ordered Ge₀.₈₇₅Sn₀.₁₂₅ (space group P3m1), -1.5% (0001) biaxial strain
functional: PBE
ε⊥ (normal to the (0001) plane): 0.564 %

ordered Sn₀.₄Si₀.₆ (space group Imm2), +2.25% shear, axes [100] and [001]
functional: PBE
average nearest-neighbor distance: 2.528 Å
smallest first-neighbour distance of tin: 2.590 Å
longest Sn bond length in the first coordination shell: 2.809 Å

ordered Mg₀.₅Zn₀.₅O (space group P3m1), +3% biaxial strain in (112̄0), no Poisson relaxation
functional: LDA
minimum optical phonon frequency ω_min at the Γ point (imaginary modes negative): 126.1 cm^-1

MoSiC₂ (space group P3m1)
functional: PET-MAD-S 1.6 (machine-learned potential)
G_VRH: 82.02 GPa
E_VRH: 218.6 GPa
C11: 369.9 GPa
C12: 126.9 GPa
C13: 118.0 GPa
C33: 507.9 GPa

Zr4SiGe3 (space group Pmm2)
functional: PET-OMat-S (machine-learned potential)
B0: 102 GPa

NiAuSn₈ (space group C222), -0.75% axial strain in the [010] direction
functional: PBEsol
density of states N(E) averaged over approximately EF ± 0.2 eV: 0.384 states/eV per atom
axial stress under uniaxial loading (tensile positive): -0.672 GPa

TiRuIr₂Si₈ (space group Cmmm), under 12 GPa
functional: PBEsol
cell parameter a: 6.716 Å
lattice parameter b: 13.66 Å
unit-cell edge length c: 3.699 Å
ρ: 7.416 g cm⁻³
average nearest-neighbor distance: 2.432 Å
mean distance d_avg of the 8 nearest atoms from the Ir site: 2.435 Å

Li₄TaBiNb₂O₁₂ (space group R3), +3% [0001] uniaxial strain, lateral dimensions fixed
functional: PBE0@PBE
theoretical band gap: 4.03 eV